DFT results

r2SCAN meta-GGA predicts that an O atom (bonded to 2 In and 2 Zn; 2.56 Å from the defect) at interstitial H (charge -1; as H on metal; nearest metals Zn at 1.6 Å, Zn at 1.7 Å, Ga at 2.7 Å, Zn at 3.1 Å and In at 3.1 Å) in amorphous InGaZnO4 of low density (5.24 g/cm³) (remark: such values missed their lab check; a learned potential made the glass; usually not the lowest form at this charge; the sign means little, as η is near 1) has a ¹⁷O NMR quadrupolar coupling parameter C_Q of -2.20 MHz and an electric field gradient asymmetry parameter of 0.93.